DFT results

DFT-LDA run on Al3N2P (P3m1, trigonal) finished: electronic density of states near the Fermi level (within about 0.4 eV) = 0.116 states/eV per atom